Calculated properties

Tl2CdGeTe4 (I-42m)
functional: r2SCAN+rVV10
effective hole mass mh* along the direction of largest mass: 1.92 mₑ
VB1–VB2 splitting at the VBM: 0.57 eV
minimum energy separation to the next conduction band for states near the CBM: 0.86 eV
minimum splitting between the top two valence bands near the VBM: 0.51 eV
complexity factor Nv*K* for holes: 1.5

RbAuTe (Cmcm)
functional: r2SCAN+rVV10
ΔEf: -0.71 eV/atom

Mg7Mo5Rh8 (P4/mmm)
functional: r2SCAN, from the optical spectrum
free-carrier plasma frequency ωp: 4.62 eV

BaMnGe (P4/nmm)
functional: r2SCAN+rVV10
total magnetic moment per atom: 0.00 Bohr magnetons per atom